Simulation summary

With r2SCAN+rVV10, we obtain for atomic O adsorbed on hydroxylated wurtzite ZnO(0001), with 5.6 bridging OH per nm² (coverage 0.92 per nm²) (remark: the slab has an unscreened polarization field; a bond of the surface opens) a net Bader charge on the adsorbate of -0.65 e, a vacuum level shift on adsorption of 0.79 eV and a magnitude of the adsorbate's Hirshfeld spin moment of 0.00 μB. With r2SCAN with semicore states, we obtain for an O atom (bonded to 4 In at 2.15 to 2.20 Å) in a-In–Ga–Zn–O with cation ratio In:Ga:Zn = 10:1:1 (no defects, quench #4) (remark: such values missed their lab check; a learned potential made the glass) a quadrupole coupling C_Q of ¹⁷O of 1.48 MHz. With r2SCAN + a Boltzmann size-effect model, we obtain for YRu2Si2 (I4/mmm) ((100) surface orientation, [010] transport direction, no grain boundaries, purely diffuse surface scattering) (remark: not checked against measurements; its bulk resistivity comes from a calculation that missed its lab check) a thin-film resistivity at 295 K (5 nm thick) of 36.5 μΩ cm, a thin-film resistivity at 295 K (10 nm thick) of 27.8 μΩ cm and a thin-film resistivity at 295 K (20 nm thick) of 22.9 μΩ cm. Calculations on an O atom (bonded to 1 In and 2 Ga; 3.28 Å from the defect) at interstitial H (charge -1; as a hydroxyl; nearest metals Zn at 2.5 Å, Zn at 2.5 Å, In at 2.6 Å, In at 2.9 Å and In at 3.0 Å) in amorphous In-Ga-Zn oxide (In:Ga:Zn = 4:2:3) with DFT (r2SCAN) (remark: not checked against measurements; a learned potential made the glass; it may ionize in a larger cell; metals trap two of the electrons, and in HSE06 such forms are almost never as stable as charge +1; without the cell's charged background, about 0.2 eV higher per unit of positive charge; with the core hole its sign may differ) yield an initial-state O 1s binding-energy shift (relative to its element's mean in the defect-free film) of -0.33 eV and an initial-state O 1s binding-energy shift (relative to the same atom without the defect) of 0.09 eV. With r2SCAN+rVV10, we obtain for one H2O molecule in amorphous hydrogenated silicon nitride (SiN:H) with 20 atomic percent hydrogen (simulation cell Si44N62H26) (static geometry at the minimum-energy site of one simulation cell, centre 2.12 Å from the closest atom of the guest-free glass, closest contact H···N = 1.88 Å) (remark: the glass is a bond-switching model; for the intact gas, which may also react with the glass) a harmonic wavenumber of the guest with the glass held still (7th highest mode) of 230 cm-1, a harmonic wavenumber of the guest with the glass held still (8th highest mode) of 190 cm-1 and a harmonic wavenumber of the guest with the glass held still (9th highest mode) of 130 cm-1. Calculations on Cp adsorbed on Rh(111) precovered with 3.0 I per nm² (1.01 nm² of surface per periodic cell) with r2SCAN+rVV10//rev-vdW-DF2 (remark: the same calculation in rev-vdW-DF2 missed its lab check on clean surfaces; the slab's lower magnetic state isn't used) yield a formation energy (against CH4(g) and H2(g)) of 4.19 eV and a change in adsorption energy from the clean surface (positive if weaker) of 0.17 eV. With HSE06-D3(BJ)//r2SCAN+rVV10, we obtain for the reaction C4H12NSi* + NH3 → C4H14N2Si + H* at a full inhibitor layer of bis(dimethylamino)dimethylsilane (bound by SiMe2(NMe2)2 + H* → SiC4H12N* + C2H7N; 2.1 per nm²) on amorphous SiO2 with 4.1 OH/nm² (cell footprint 1.45 nm²) (remark: r2SCAN+rVV10 missed its lab check on layers' densities and losses; one patch of a glass that a learned potential made; the slab has a lower form) an activation barrier (from the adsorbed state) of 1.10 eV, a transition-state energy (relative to the separated reactants) of 0.78 eV, a reaction energy (from the separated reactants to the adsorbed products) of 0.15 eV, a reaction energy (from the separated reactants to the separated products) of 1.28 eV and a desorption energy of the gaseous product of 1.13 eV. With B3LYP-D4/C-PCM, we obtain for the Si–Si bond-breaking reaction in H2O solution between the F⁻ anion and an edge SiH(OH)-Si unit of the H-saturated Si10 cage representing a silicon (100) facet (3 extra explicit H2O, [etchant] = 1 M, associative pathway) (remark: this method missed its lab check) a Gibbs energy rise at 25 °C (between the two points that set ωB97M-V's barrier) of 63.1 kJ/mol. With HSE06 on r2SCAN+rVV10 geometries, we obtain for Ca-doped rocksalt Al0.75Sc0.25N with 18.8% cation substitution and charge-compensating vacancies on 6.25% of the nitrogen sites (0 GPa, Al27Sc12Ca9N45 quasirandom supercell, single configuration) (remark: not checked against measurements) a highest filled level relative to the wurtzite phase's (aligned at the anions) of 0.14 eV and a lowest empty level relative to the wurtzite phase's (aligned at the anions) of 0.04 eV. Calculations on an In atom (bonded to 6 O at 2.16 to 2.29 Å; 1.8 Å into the amorphous In3GaZn2O8 from the interface) in a stack of amorphous HfO2 on amorphous In3GaZn2O8 with r2SCAN ΔSCF on HSE06 geometries (remark: atoms' shifts narrowly missed their lab check; one small model of the interface) yield a core-level In 3d binding-energy shift (relative to the mean line inside the amorphous In3GaZn2O8) of 0.30 eV. With ωB97X-D3(BJ), we obtain for the activated complex through which InCl3 and Si2H6 exchange ligands in the gas phase to form InHCl2 and SiH3SiH2Cl (along the singlet reaction coordinate) a In-Cl distance (breaking bond) of 2.45 Å, a In-Cl Mayer bond order (breaking bond) of 0.55, a Si-H distance (breaking bond) of 1.76 Å, a Si-H Mayer bond order (breaking bond) of 0.44, a In-H distance (forming bond) of 1.82 Å and a In-H Mayer bond order (forming bond) of 0.48. Calculations on interstitial Al in amorphous HfO2 (total charge +1, sample mean over the set of cells) with r2SCAN+rVV10 on r2SCAN geometries (remark: not checked against measurements; a learned potential made the glass; charge or spin leaves the guest in some cells; may be too low, as a lower state was found; a lower path may be missing) yield a barrier to migrate 10 Å from its lowest site of 3.78 eV.